Calculated properties

| Formula | Space group | System | Theory | Remark | Result |
|---|---|---|---|---|---|
| SiGe4C | P3m1 | +0.75% uniaxial strain along [1-100] | GFN1-xTB (tight binding) | - | frequency of the lowest Γ-point optical mode (negative values denote imaginary frequencies) 47.55 cm⁻¹ |
| Sr3SnSe4 | Cmmm | - | DFT-r2SCAN | - | hole effective mass mh* harmonically averaged over directions 0.698 m_0; Voigt–Reuss–Hill shear modulus 28.37 GPa; Hill-averaged Young's modulus 70.80 GPa; Poisson's ratio from the Hill-averaged bulk and shear moduli 0.247; longitudinal acoustic velocity (polycrystalline average) 4.203 km/s |
| Al4NSb3 | I-42m | - | MACE-MPA-0 (machine-learned potential) | - | frequency of the lowest Γ-point optical mode (negative values denote imaginary frequencies) 64.10 cm⁻¹ |
| intermetallic CaLa2Ir | #160 | under 2 GPa pressure | DFT-PBEsol | - | average DOS within approximately ±0.2 eV of the Fermi level 1.103 states/eV per atom; ⟨vF⟩ 2.796 10⁵ m/s |
| potassium indium sulfide (KInS) | #11 | (001)-plane biaxial strain: +2% | PET-OMat-S (machine-learned potential) | - | atomic volume 33.2 A^3/atom |
| intermetallic Mg4Mn3RuAl4 | #71 | - | MACE-MPA-0 (machine-learned potential) | - | formation energy per atom -0.02 eV per atom |
| C2Si3 | #8 | - | AM05 | - | average DOS within approximately ±0.4 eV of the Fermi level 0.217 states/eV per atom |
| Sm3YO4Br4 | #107 | - | DFT-HSE06 | doubtful: it relaxed to a cell whose proportions differ from the given one's by over 8% | atomic volume 22.9 A^3/atom |